DFT results

r²SCAN predicts that the (001) surface plane of NiPb (space group #129) (remark: on (001), next to Pb) has a r²SCAN barrier height Eb for dissociative chemisorption of gaseous H2S of 1.19 eV, an Ea(H2S* dissociation, r2SCAN) of 1.28 eV, a H2S dissociation TS energy (r2SCAN) of 1.19 eV and a H2S dissociated-state energy with the fragments next to each other (r2SCAN meta-GGA) of 0.91 eV.
RPBE gives TaNb4S4 (space group #160) a H adsorption energy (RPBE) of -0.84 eV.
r²SCAN+rVV10 predicts that Pd6Ge2Bi (space group #189) has a computed electronic band gap of 0.00 eV.
r²SCAN+rVV10 predicts that Ge3SeS2 (space group #62) has a modulus of elasticity in shear of 22 GPa and a Young's modulus E of 53 GPa.
HSE06+D3 predicts that Cs4TaAsS3 (space group #1) has a volume of 34.9 Å^3/atom.
r²SCAN+rVV10 gives Ga12SbAs2P9 (space group #8) a ρ of 4.55 g/cm^3, a formation energy ΔEcp relative to the most competing phases of 37 meV/atom and a cohesive energy (E_coh) of 3.66 eV per atom.
r²SCAN predicts that the (021) surface of Y2Rh2Si (space group C2/c) has a surface energy of 1.36 J m-2.
r²SCAN gives the (111) surface plane of Ir2TaO6 (space group #136) a surface energy of 1.84 J m-2.
r²SCAN gives NaLi2In3Rh4F24 (space group #148) a ρ of 4.83 g/cm^3, a formation energy ΔEcp relative to the most competing phases of 12 meV/atom and a cohesive energy (E_coh) of 3.99 eV per atom.
r²SCAN predicts that Y2NiRhSi2 (space group #26) has a formation energy per atom of -0.94 eV per atom.
r²SCAN gives the (01-15) surface of NiAl6TiO12 (space group R3c) (remark: may be polar) a surface energy of 1.89 J m-2.
r²SCAN gives V2Cd2C (space group P-3m1) a formation energy per atom of -0.30 eV per atom.
HSEsol gives CaCu16Be7Ge8Te32 (space group #81) a volume of 25.5 Å^3/atom.
OFR2 predicts that Zr7C3Te6 (space group P-31m) has a volume of 21.4 Å^3/atom.
r²SCAN predicts that the (011) surface of CoB2 (space group P21/m) (slab: large) has a ΔE_ads(H2O) at the r²SCAN level of -0.55 eV, a ΔE_ads(NH3) at the r²SCAN level of -1.36 eV and an E_ads(H2O) − E_ads(NH3) (r2SCAN) of 0.81 eV.
r²SCAN gives Zr2TiO3 (space group #189) a ρ of 6.33 g/cm^3, a formation energy ΔEcp relative to the most competing phases of 49 meV/atom, a cohesive energy (E_coh) of 6.92 eV per atom and a density of states at the Fermi energy of 0.04 per eV per atom.
r²SCAN gives the (101) surface of CoAl6 (space group Cmcm) (no spin) a WF of 4.29 eV.
r²SCAN gives Mg2ZnN2 (space group Ibca) a computed electronic band gap of 1.38 eV.
r²SCAN+rVV10 gives Ta2VSe2S4 (space group Cm) a modulus of elasticity in shear of 28 GPa and a Young's modulus E of 71 GPa.
r²SCAN+rVV10 predicts that Rb2Nb40Sb11Se4I2 (space group #44) has a ρ of 7.77 g/cm^3, a formation energy ΔEcp relative to the most competing phases of 54 meV/atom, a cohesive energy (E_coh) of 5.85 eV per atom and a density of states at the Fermi energy of 0.39 per eV per atom.
GGA-PBEsol predicts that Hf3N4 (hafnium(IV) nitride) (space group #74) has a modulus of elasticity in shear of 91 GPa and a Young's modulus E of 240 GPa.
GGA-PBEsol predicts that CaTi2Ta4N10 (space group #8) (compare: mixture) has a V0 (PBEsol) of 11.92 Å^3/atom and a PBEsol formation enthalpy ΔHf at 0 K of -1.298 eV per atom.
r²SCANh gives Zn7CrTa16O48 (space group #65) a volume of 11.4 Å^3/atom.
r²SCAN+rVV10 gives K2ReO3 (space group Immm) a net spin moment of 0.00 μB/atom.